First-principles data

With r2SCAN, we obtain for La2Au2Cu3Pt (space group Cm) a calculated bandgap of 0.0 eV. Calculations on a Si-for-P substitution (next to 1 Al and 3 In) in InAl3P2As2 (space group No. 160) (1 in 8) with HSE06 (remark: doubtful) yield a calculated widest DOS gap near the Fermi level E_F of 1.248 eV, a total spin magnetic moment of the cell of 0.000 μ_B and a maximum spin magnetic moment on a single atom of 0.000 μ_B. With r2SCAN, we obtain for the (110) HfNbMn2 surface (space group No. 225) (8.7 Å film) an electronic density of states near the Fermi level (within about 0.2 eV) of 0.807 states/eV per atom, an electron spin polarization in an energy window around E_F of -54.05 % and a maximum spin magnetic moment on a single atom of 2.929 μ_B. With HSE06, we obtain for Co3Ag (space group No. 187) an electronic density of states near the Fermi level (within about 0.2 eV) of 0.338 states/eV per atom, an electron spin polarization in an energy window around E_F of -32.93 % and a maximum spin magnetic moment on a single atom of 2.139 μ_B. With r2SCAN+rVV10, we obtain for a sheet of MgBi2Te4 (space group R-3m) (1 layer) a VBM depth below vacuum of 5.4 eV. With PET-OMat-S+D3(BJ) (machine-learned potential), we obtain for SrCoAsO6 (space group No. 149) a polycrystalline shear modulus in the Voigt-Reuss-Hill approximation of 42.02 GPa, an aggregate Young's modulus Y (VRH) of 111.3 GPa, an elastic tensor component C11 of 202.9 GPa, an elastic tensor component C12 of 106.5 GPa, an elastic tensor component C13 of 60.94 GPa and an elastic tensor component C33 of 130.2 GPa. Calculations on the (010) Nb2W2Mo surface (space group No. 42) (4.5 Å film) with LDA yield an electronic density of states near the Fermi level (within about 0.2 eV) of 1.139 states/eV per atom. Calculations on a Mg-for-Bi substitution in Zr2BiAs (space group No. 194) (1 in 8) with r2SCAN yield an energy of substitution of 2.4 eV. Calculations on P substituting for O (next to 1 Mn and 2 Ti) in TiMnO4 (space group P21/c) (1 in 24) with PBEsol (remark: doubtful: the cell isn't fully relaxed) yield an energy of substitution of 4.1 eV. With r2SCAN+D3(BJ), we obtain for the (100) SrRh2SiAs surface (space group No. 107) (4.1 Å film) a surface formation energy of 1.6 J/m2. Calculations on Ag12CuIn3 (space group No. 123) with PBEsol (remark: doubtful) yield an electronic density of states near the Fermi level (within about 0.4 eV) of 0.299 states/eV per atom. With PBEsol+DMFT, we obtain for the (10-10) MgLaPd2Ge2 surface (space group No. 164) (15.0 Å film) a maximum long-time d-shell magnetic moment in the paramagnetic phase of 0.018 μ_B, a maximum short-time (τ = 0) d-shell moment of 0.708 μ_B and an effective mass enhancement of 1.007.